According to HSE06, TlInF3(010) (space group C2/m) (4.4 Å thick) has a calculated Eg^dir of 4.354 eV.

At the HSE06 level, the point defect V_Rh (q = 0) in IrRh (space group R-3m) (32-atom supercell, Rh-rich conditions) (remark: doubtful: it includes the strain energy of another functional's geometry) shows an E_f of 2.00 eV.

At the r2SCAN level, the point defect As_Sb (q = 0) (next to 4 In) in InAlAsSb (space group P3m1) (32-atom supercell, referenced to the pure elements) shows an E_f of -0.51 eV.

According to r2SCAN, Ta3PdPt2 (space group P4/mmm) has a cell volume per atom of 16.1 Å3/atom.

At the HISS level, VW2Si6 (space group C222) shows an electronic DOS in a window of about ±0.2 eV centered on the Fermi energy of 0.205 states/eV per atom.

At the HSE06 level, antimony triselenide(010) (space group P21/m) (8.0 Å thick) shows a nearest-neighbor distance averaged over all atoms of 2.584 Å, a distance between the top and bottom atomic planes of the slab of 7.131 Å and a closest atom–atom distance of 2.560 Å.

According to TM, the (11-20) surface of NaYTl2Cl6 (space group R-3) (11.3 Å film) has a calculated VBM–CBM gap of 3.77 eV.

According to vdW-DF2, a neutral P interstitial in MnPt5P (space group P4/mmm) (28-atom cell) has an electronic DOS in a window of about ±0.4 eV centered on the Fermi energy of 0.413 states/eV per atom, a spin polarization ratio near the Fermi energy of 9.34 %, a total spin magnetic moment of the cell of 17.09 Bohr magnetons and a largest on-site spin moment of 3.812 Bohr magnetons.

At the r2SCAN level, the (11-20) surface of RuRhCoAl3 (space group P3m1) (4.1 Å film) shows a magnetic moment per atom of 0.34 μ_B/atom.

According to HSE06, Ag2CdGeSeTe3(010) (space group Cm) (13.3 Å thick) has an electron affinity χ of 4.47 eV.

According to PBEsol, OsBiSe (space group P21/c) (remark: doubtful: it includes the strain energy of another functional's geometry) has a formation energy from the elements of 0.09 eV per atom.

According to HISS, Ba2MgSn6(10-10) (space group P-3m1) (18.0 Å thick) has a calculated VBM–CBM gap of 0.00 eV.

At the PBEsol level, the (100) surface of Rh4InSn6 (space group I-42m) (10.3 Å film) shows a work function Φ of 4.47 eV.

According to HSE06, Pt substituting for Au (site 2 of 3) in Au6Si (space group P4/mmm) (1 in 24) has a substitutional energy of 0.25 eV.

According to MACE-MPA-0 (machine-learned potential), NbSn2Te3SSe2 (space group Cm) (remark: doubtful: it includes the strain energy of another functional's geometry) has a formation energy from the elements of -0.36 eV per atom.

At the PBEsol level, Ag3Cu2Al2 (space group R3m) shows a lowest ω_opt(Γ) (< 0 if imaginary) of 40.78 cm^-1.